Crystal & Symmetry & Case & Method & Result \\
\hline
C40 tantalum disilicide & P6$_4$22, #181 & - & SG4 & average DOS within approximately ±0.4 eV of the Fermi level 0.303 states/eV per atom \\
Cs$_2$OsO$_2$Cl$_4$ & I4/mmm, #139 & S atom occupying a Cl lattice site, 6.25% S & optB88-vdW & theoretical E$_{gap}$ (HOMO-LUMO) 0.619 eV \\